Computed values

Compound	Symmetry	System	Method	Remark	Result
BiInRh	F$\bar{4}$3m	-	DFT (r2SCAN)	-	cell length a 6.491 Å; density 10.36 g cm⁻³; ⟨d$_{NN}$⟩ 2.811 Å; shortest interatomic distance d$_{min}$ 2.811 Å
ordered W$_{0.25}$Mo$_{0.75}$Fe$_2$	P3m1	-	DFT (r2SCAN)	-	cell length a 4.798 Å; cell length c 7.821 Å
ScPd2Zn3	P6/mmm	Pt substituting for Pd, 16.7% Pt	DFT (r2SCAN)	-	cell length a 5.078 Å; cell length c 4.301 Å; doped-site bond distance d$_{avg}$, averaged over the 12 nearest neighbours 2.766 Å; ΔV/V (per-atom volumes) 0.075 %
Ir$_5$FeSc$_2$B$_2$	P4/mbm	substitutional gallium impurity at the boron site (Ga$_{B}$), 1 in 8	DFT (r2SCAN)	-	cell length a 9.343 Å; cell length c 3.109 Å; doped-site bond distance d$_{avg}$, averaged over the 6 nearest neighbours 2.392 Å; ΔV/V (per-atom volumes) 2.158 %
SnGe$_5$	P2$_1$/m	-	DFT (r2SCAN)	-	cell length a 7.155 Å; b lattice parameter 4.120 Å; cell length c 10.09 Å
Al$_2$Ga$_4$P$_3$Sb$_3$	Cm	substitutional silicon impurity at the aluminum site (Si$_{Al}$) (next to 4 Sb), 25% Si	DFT (r2SCAN)	-	cell length a 13.47 Å; b lattice parameter 4.154 Å; cell length c 11.49 Å; doped-site bond distance d$_{avg}$, averaged over the 4 nearest neighbours 2.575 Å; ΔV/V (per-atom volumes) -0.246 %
hexagonal lanthana	-	substitutional selenium impurity at the oxygen site (Se$_{O}$) (4-fold site), 1 in 27	DFT (r2SCAN)	-	cell length a 4.009 Å; cell length c 6.158 Å; doped-site bond distance d$_{avg}$, averaged over the 4 nearest neighbours 2.809 Å; ΔV/V (per-atom volumes) 4.331 %
Bi$_2$Se$_3$O$_{10}$	C2/c	substitutional arsenic impurity at the bismuth site (As$_{Bi}$), 1 in 4	hybrid DFT (HSE06)	-	cell length a 16.58 Å; b lattice parameter 7.643 Å; cell length c 8.187 Å; ΔV/V (per-atom volumes) 0.806 %
AuPdSb$_2$	P$\bar{3}$m1	-	DFT (r2SCAN)	-	cell length a 4.287 Å; cell length c 5.585 Å; density 10.22 g cm⁻³; ⟨d$_{NN}$⟩ 2.775 Å; shortest interatomic distance d$_{min}$ 2.770 Å
CuPd$_3$Se$_6$	R3	-	DFT (r2SCAN)	-	cell length a 6.433 Å; cell length c 16.76 Å
Pt3Ni4Al7	P4/mmm	-	DFT (r2SCAN)	-	cell length a 2.940 Å; cell length c 20.87 Å
B2 NiMn	Pm-3m	Rh substituting for Ni, 1 in 16	DFT (r2SCAN)	-	cell length a 2.929 Å; doped-site bond distance d$_{avg}$, averaged over the 8 nearest neighbours 2.571 Å; ΔV/V (per-atom volumes) 0.992 %
B2 AlPd	-	substitutional bismuth impurity at the palladium site (Bi$_{Pd}$), 1 in 16	DFT (r2SCAN)	-	cell length a 3.089 Å; doped-site bond distance d$_{avg}$, averaged over the 8 nearest neighbours 2.863 Å; ΔV/V (per-atom volumes) 3.703 %
Au$_4$Sc$_2$MgSr	R$\bar{3}$m	substitutional titanium impurity at the scandium site (Ti$_{Sc}$), 1 in 8	DFT (r2SCAN)	-	cell length a 4.669 Å; cell length c 27.62 Å; doped-site bond distance d$_{avg}$, averaged over the 7 nearest neighbours 2.749 Å; ΔV/V (per-atom volumes) -0.723 %
Ti$_5$Ge$_3$	P6$_3$/mcm	substitutional platinum impurity at the germanium site (Pt$_{Ge}$), 1 in 12	DFT (r2SCAN)	-	cell length a 7.555 Å; cell length c 5.208 Å; doped-site bond distance d$_{avg}$, averaged over the 11 nearest neighbours 2.755 Å; ΔV/V (per-atom volumes) 0.370 %
TaFeMg$_2$O$_6$	R3	substitutional chlorine impurity at the oxygen site (Cl$_{O}$) (site 1 of 2), 4.17% Cl	DFT (r2SCAN)	not the ground state	cell length a 5.185 Å; cell length c 14.11 Å; doped-site bond distance d$_{avg}$, averaged over the 4 nearest neighbours 2.379 Å; ΔV/V (per-atom volumes) 3.796 %